{"compound": "Hf4CoP", "space_group": "P4/mcc", "method": "DFT-PBEsol", "atomic volume [Å3/atom]": 17.3}
{"compound": "Zr2WTiTe8", "space_group": "C2/m", "system": "-3% biaxial strain in the (100) plane", "method": "r²SCAN+rVV10", "atomic volume [Å3/atom]": 27.3}
{"compound": "TiP-type AsHf", "method": "LAK", "atomic volume [Å3/atom]": 20.2}
{"compound": "Al2As3Ga4P3", "space_group": "Pm, no. 6", "system": "uniaxial strain ε = +2.4% along [100]", "method": "PET-OMat-S (machine-learned potential)", "atomic volume [Å3/atom]": 22.5}